DFT results

Task: estimate the r2SCAN+rVV10 result for the ZnIn2S4 homobilayer (parent space group 160) (remark: this method failed a lab check: work of separation).
Answer: energy per unit area required to separate the layers 0.29 J/m2

Q: What does r2SCAN+rVV10 give for Pnma FeB(001) on P-3m1 Sb2Te(0001)?
A: The work per unit area to separate the interface into two free surfaces is 1.25 J/m2, the smallest cross-interface atomic separation is 2.31 Å and the contact potential difference V_CPD is 0.39 eV.

Task: estimate the r2SCAN+rVV10 result for Al(111) on LiTaO3(11−20) (lithium niobate structure) (remark: this method failed its lab check).
Answer: reversible work per unit area to separate the interface into two free surfaces 1.11 J/m2, interfacial work of adhesion (bounded above by 2γ of the metal) 1.11 J/m2 and wetting angle 85 degrees

Task: estimate the r2SCAN+rVV10 result for the cubic Si (100)/orthorhombic antiperovskite Ba3GeO (010) interface.
Answer: work per unit area to separate the interface into two free surfaces 2.11 J/m2

Task: estimate the r2SCAN+rVV10 result for the Zn (0001)/TiO2 (100) (rutile structure) interface (remark: this method failed a lab check: a work of adhesion's change between two substrates).
Answer: reversible work per unit area to separate the interface into two free surfaces 0.54 J/m2, interfacial work of adhesion (bounded above by 2γ of the metal) 0.54 J/m2 and wetting angle 94 degrees

Task: estimate the r2SCAN+rVV10 result for Pnma BaCu2S2(001) on R-3m Ba2PCl(0001).
Answer: work per unit area to separate the interface into two free surfaces 0.44 J/m2

Q: What does r2SCAN+rVV10 give for Pt(111) on LiAlO2(100) (γ-LiAlO2 structure) (remark: this method failed a lab check: a work of adhesion's change between two substrates)?
A: The reversible work per unit area to separate the interface into two free surfaces is 1.07 J/m2 and the interfacial work of adhesion (bounded above by 2γ of the metal) is 1.07 J/m2.

Q: What does r2SCAN+rVV10 give for P-43m Cu3NbS4(110) on I-42d CuBSe2(101)?
A: The work per unit area to separate the interface into two free surfaces is 0.63 J/m2 and the interfacial dipole energy is 1.26 eV.

Task: estimate the r2SCAN+rVV10 result for the Cr (110)/Mo2C (101) (ζ-Fe2N type) interface.
Answer: reversible work per unit area to separate the interface into two free surfaces 4.01 J/m2, interfacial work of adhesion (bounded above by 2γ of the metal) 4.01 J/m2 and wetting angle 74 degrees

Q: What does r2SCAN+rVV10 give for the tetragonal TaP (001)/monoclinic HfO2 (11-1) interface (remark: this method failed a lab check: work of separation)?
A: The work per unit area to separate the interface into two free surfaces is 0.74 J/m2.

Task: estimate the r2SCAN+rVV10 result for the CrB-type TaB (010)/fluorite-type RaF2 (111) interface (remark: this method failed a lab check: work of separation).
Answer: work per unit area to separate the interface into two free surfaces 0.80 J/m2

Q: What does r2SCAN+rVV10 give for the Cu (001)/AlPO4 (10−12) (berlinite type) interface (remark: this method failed a lab check: a work of adhesion's change between two substrates)?
A: The reversible work per unit area to separate the interface into two free surfaces is 0.65 J/m2, the interfacial work of adhesion (bounded above by 2γ of the metal) is 0.65 J/m2 and the wetting angle is 133 degrees.

Q: What does r2SCAN+rVV10 give for the tetragonal KInTe2 (211)/orthorhombic Si2N2O (100) interface?
A: The work per unit area to separate the interface into two free surfaces is 1.10 J/m2 and the interfacial dipole energy is -0.66 eV.

Q: What does r2SCAN+rVV10 give for P63/mmc CuS(0001) on Pmc21 AlInN2(010) [wurtzite (10-10)] (remark: this method failed a lab check: work of separation)?
A: The work per unit area to separate the interface into two free surfaces is 1.46 J/m2.

Task: estimate the r2SCAN+rVV10 result for the Y (0001)/HfC (110) (rock salt type) interface.
Answer: reversible work per unit area to separate the interface into two free surfaces 4.01 J/m2, interfacial work of adhesion (bounded above by 2γ of the metal) 2.42 J/m2 and wetting angle 0 degrees

Task: estimate the r2SCAN+rVV10 result for the tetragonal NbAs (001)/tetragonal YSi2 (001) interface (remark: the work of separation and contact potential missed their lab checks).
Answer: work per unit area to separate the interface into two free surfaces 1.55 J/m2 and contact potential difference V_CPD 0.01 eV

Q: What does r2SCAN+rVV10 give for the SiO2 (110) [I-42d]/orthorhombic InOF (011) interface?
A: The work per unit area to separate the interface into two free surfaces is 1.10 J/m2 and the interfacial dipole energy is 0.90 eV.

Q: What does r2SCAN+rVV10 give for the tetragonal NbP (001)/tetragonal Ta4N5 (001) interface (remark: the work of separation and contact potential missed their lab checks)?
A: The work per unit area to separate the interface into two free surfaces is 1.72 J/m2 and the contact potential difference V_CPD is 1.76 eV.

Q: What does r2SCAN+rVV10 give for the hexagonal BeO (11-20)/SiO2 (101) [I-42d] interface?
A: The work per unit area to separate the interface into two free surfaces is 1.22 J/m2 and the interfacial dipole energy is -0.93 eV.

Task: estimate the r2SCAN+rVV10 result for the cubic Cu3VS4 (110)/cubic CdSe (110) interface.
Answer: work per unit area to separate the interface into two free surfaces 0.51 J/m2 and interfacial dipole energy 1.31 eV

Q: What does r2SCAN+rVV10 give for the orthorhombic Mo2C (010)/cubic CdS (110) interface (remark: this method failed a lab check: work of separation)?
A: The work per unit area to separate the interface into two free surfaces is 1.79 J/m2.

Q: What does r2SCAN+rVV10 give for the tetragonal MoO2 (101)/orthorhombic Si2N2O (100) interface (remark: this method failed a lab check: work of separation)?
A: The work per unit area to separate the interface into two free surfaces is 2.96 J/m2.

Q: What does r2SCAN+rVV10 give for P-62m Pd2Si(10-10) on P3121 BeF2(10-11) (remark: this method failed a lab check: work of separation)?
A: The work per unit area to separate the interface into two free surfaces is 0.53 J/m2.

Task: estimate the r2SCAN+rVV10 result for the orthorhombic SrHfO3 (001)/tetragonal HgCdTe2 (100) [zincblende (110)] interface.
Answer: work per unit area to separate the interface into two free surfaces 0.49 J/m2

Task: estimate the r2SCAN+rVV10 result for the orthorhombic Pd7Se4 (010)/cubic LaPb3 (100) interface (remark: the work of separation and contact potential missed their lab checks).
Answer: work per unit area to separate the interface into two free surfaces 2.05 J/m2 and contact potential difference V_CPD 1.86 eV

Q: What does r2SCAN+rVV10 give for the CsCl-type NdZn (100)/cubic MgAl2O4 (100) interface (remark: this method failed a lab check: work of separation)?
A: The work per unit area to separate the interface into two free surfaces is 1.55 J/m2.

Task: estimate the r2SCAN+rVV10 result for the orthorhombic Si2N2O (100)/orthorhombic LaFeO3 (110) interface.
Answer: work per unit area to separate the interface into two free surfaces 3.04 J/m2

Q: What does r2SCAN+rVV10 give for the hexagonal CuS (0001)/rhombohedral AlF3 (10-11) interface (remark: this method failed a lab check: work of separation)?
A: The work per unit area to separate the interface into two free surfaces is 0.19 J/m2.

Q: What does r2SCAN+rVV10 give for the cubic YB12 (111)/hexagonal TaSi2 (0001) interface (remark: the work of separation and contact potential missed their lab checks)?
A: The work per unit area to separate the interface into two free surfaces is 4.19 J/m2 and the contact potential difference V_CPD is 1.12 eV.

Task: estimate the r2SCAN+rVV10 result for the tetragonal TaAs (001)/orthorhombic Bi2TeO6 (010) interface (remark: this method failed a lab check: work of separation).
Answer: work per unit area to separate the interface into two free surfaces 1.96 J/m2

Task: estimate the r2SCAN+rVV10 result for the Au (111)/ReO3 (110) (rhenium trioxide type) interface.
Answer: reversible work per unit area to separate the interface into two free surfaces 0.34 J/m2, interfacial work of adhesion (bounded above by 2γ of the metal) 0.34 J/m2, wetting angle 136 degrees and interfacial distance 2.63 Å

Task: estimate the r2SCAN+rVV10 result for the SiO2 (101) [P4_12_12]/rhombohedral ZnPtF6 (01-12) interface.
Answer: work per unit area to separate the interface into two free surfaces 1.42 J/m2 and interfacial dipole energy -1.23 eV